Cu2MnGeSe3Te (Cm, monoclinic) was studied in HSEsol, where its net magnetization equals 0.62 μ_B/atom.
Within MVS, Ca5VO6 (C2/m, monoclinic) (uniaxially strained by -2% along [010]) (remark: not the ground state) is found to have a net magnetization of 0.25 μ_B/atom.
YTi2Mn3 (P4/mmm, tetragonal) (at the lattice parameters of YTi2Ru3) was studied in PBEsol+SOC (remark: doubtful), where its net magnetization equals 0.72 μ_B/atom.
Within rVV10, VTi2S3Se3 (P3m1, trigonal) is found to have a net magnetization of 0.09 μ_B/atom.
Within AM05+SOC, BaRuPb2O6 (R-3) (on the lattice of CaRuPb2O6) is found to have a net magnetization of 0.10 μ_B/atom.
Within DFT (r2SCAN), Co2Ir (P-6m2) (remark: not the ground state) is found to have a net magnetization of 1.44 μ_B/atom.
Within r2SCAN+rVV10, FeGa2Al6 (P-62m) is found to have a net magnetization of 0.04 μ_B/atom.
Sc2IrCo (Fm-3m, cubic) was studied in DFT-PBEsol, where its net magnetization equals 0.06 μ_B/atom.
Ba2VO4 (I4/mmm, tetragonal) was studied in hybrid DFT (HSE06), where its net magnetization equals 0.14 μ_B/atom.
VCo3Al2 (P4/mmm, tetragonal) (at the lattice parameters of ZrCo3Al2) was studied in DFT-PBEsol, where its net magnetization equals 0.36 μ_B/atom.
tulameenite (FePt2Cu) was studied in r2SCAN+rVV10, where its net magnetization equals 0.95 μ_B/atom.
Within DFT (r2SCAN), CrN (P-6m2, hexagonal) (at the lattice parameters of MoN) is found to have a net magnetization of 0.76 μ_B/atom.
Within DFT-PBEsol, Ag2CdVTe4 (I-42m, tetragonal) (uniaxially strained by -1.5% along [001]) is found to have a net magnetization of 0.12 μ_B/atom.
Within hybrid DFT (HSE06), DyFe2O6 (P-31m, trigonal) is found to have a net magnetization of 0.00 μ_B/atom.
Na2Fe2OS2 (I4/mmm) was studied in WC, where its net magnetization equals 1.12 μ_B/atom.
NbCo2Ni (P4/mmm, tetragonal) was studied in WC, where its net magnetization equals 0.19 μ_B/atom.